Calculations on the recoil ejection of Cl from the surface of Si0.5Ge0.5(100)-(2×1):H surface (initially one H per dimer atom) with HCl added at a coverage of 4.9 nm⁻² (individual trajectory of chlorine recoiling perpendicularly outward from the very top of the slab, initial kinetic energy 4.294 eV, 1 Cl–Si bond to the surface, 0 K, 1.22 nm² cell) with r2SCAN molecular dynamics yield a magnetic moment within the Cl's atomic spheres (at 10.64 fs) of 0.00 μB, a magnetic moment within the Cl's atomic spheres (at 23.37 fs) of 0.00 μB, a magnetic moment within the Cl's atomic spheres (at 38.77 fs) of 0.00 μB, a magnetic moment within the Cl's atomic spheres (at 80.57 fs) of 0.07 μB and a magnetic moment within the Cl's atomic spheres (at 131.17 fs) of 0.08 μB.